Crystal; Space group; Functional; Formation energy per atom [eV per atom]; measured
silica; No. 72; r2SCAN; -3.02; SiO2 (phase not stated): formation enthalpy = -910.9 kJ/mol, or -3.147 eV/atom (298 K)
Mg₂PtAuSnSb; No. 160; r2SCAN+rVV10; -0.61; -
sodium copper indium telluride (NaCuIn₂Te₄); No. 82; r2SCAN; -0.52; -
Ac₃ThBi₄ intermetallic; No. 166; r2SCAN; -1.16; -
CsWReSiN6; I41/a; r2SCAN; -0.52; -
InGa7Se11; P1; r2SCAN+rVV10; -0.66; -
Be3MnSe4; I-42m; r2SCAN; -0.89; -
LiGa3SnP4; P3m1; r2SCAN+rVV10; -0.45; -
MgIrB; P6222; r2SCAN; -0.50; -
ordered Mg₀.₅Zn₀.₅S; No. 115; r2SCAN+rVV10; -1.29; -
barium lanthanum antimonide (Ba₃LaSb₃); No. 161; r2SCAN+rVV10; -1.40; -
Ba4LuYGa2O10; P-1; r2SCAN; -3.03; -